Calculated properties

Measurements on TiN (Fm-3m) find a formation enthalpy of -338 kJ/mol (cubic, 298 K). At the LAK level, delta-titanium(III) nitride shows a formation enthalpy of -1.82 eV/atom.
At the GGA-PBEsol level, the Mn-Fe-Pd compound MnFePd (P3m1, no. 156) (remark: not the ground state) shows a formation enthalpy of 0.17 eV/atom.